crystal  case  method  remark  result
gaseous Al(vinyl)Cl2  name: dichloro(vinyl)aluminium  r2SCAN-D4//ωB97X-D3(BJ)  not checked against measurements  vertical ionization energy 10.39 eV; adiabatic ionization energy 9.57 eV; adiabatic electron affinity 1.02 eV; anion vertical detachment energy 2.07 eV
4H-SiC  P–vacancy complex (P_{Si}–V_{Si}), 4H polytype, charge -2, spin 1/2, on the hexagonal site of Si and the quasi-cubic site of Si, about C1 symmetry, nucleus: Si with 4 C at 1.83 to 1.91 Å, 1.83 Å from the atom with the most spin, the lower in isotropic coupling's size of 2 such  DD-PBE0 on HSE06 geometries  the isotropic part lacks core polarization  isotropic ²⁹Si hyperfine coupling a 26.7 MHz; axial ²⁹Si hyperfine coupling b (A∥ = a + 2b) 0.50 MHz